DFT results

According to PET-OMat-S (machine-learned potential), AlCr$_4$CuSe$_8$ (F$\bar{4}$3m) (+1% uniaxial strain along [110]) has a strain energy per atom of 0.591 meV/atom and a tension-positive uniaxial stress of 0.859 GPa.

At the optPBE-vdW level, CuRuO$_3$ (R$\bar{3}$) shows a formation enthalpy of -0.95 eV atom⁻¹.

According to DFT (LDA), LiO2I (Cmcm) (remark: doubtful: it includes the strain energy of another functional's geometry) has a formation enthalpy of -1.13 eV atom⁻¹.

At the HSE06+D3(BJ) level, ZrS$_2$O$_6$ (P$\bar{3}$m1) shows a calculated bandgap energy of 5.13 eV.